We ran r2SCAN+rVV10 on ZrCl4 on AlN(0001) where each top Al atom carries either OH (three in four) or H2O (one in four) (coverage 1.00 per nm², intact) (remark: partly dissociated, with a bond stretched by over 18%; the slab has an unscreened polarization field; the surface is metastable, as it has a lower form; a bond of the surface opens) and found that its total Bader charge summed over the adsorbate atoms, net of nuclear charge is -0.09 e and its vacuum level shift upon adsorption is 1.82 eV. We ran rev-vdW-DF2 on HF adsorbed on Si-terminated TaSi2(10-12) precovered with 15.7 F per nm² (1.53 nm² cell) (remark: the surface itself rearranges; the layer rearranges into a lower form than its reference; the layer has a lower arrangement that the search missed; the search may have missed a lower arrangement of the layer; may include a further rebuilding of the surface) and found that its q_Bader(ads) is -0.01 e, its work function shift upon adsorption is 0.09 eV and its harmonic ν_max of the adsorbate is 3730 cm^-1. We ran rev-vdW-DF2 on adsorbed CH3 on tetragonal WSi2(112) (Si termination, 16.9 F/nm² preadsorbed) (1.24 nm² cell) (remark: the surface itself rearranges; the layer has a lower arrangement that the search missed; may include a further rebuilding of the surface) and found that its q_Bader(ads) is -0.56 e, its work function shift upon adsorption is -0.49 eV and its harmonic ν_max of the adsorbate is 3057 cm^-1. When Ru(chd)(CO) adsorbed on Al/Ru-terminated RuAl(110) (chd: 1,3-cyclohexadiene) is calculated with rev-vdW-DF2, the q_Bader(ads) is -1.00 e, the adsorption-induced work function change at a coverage of one adsorbate per 1.01 nm² is -0.71 eV and the harmonic ν_max of the adsorbate is 3094 cm^-1.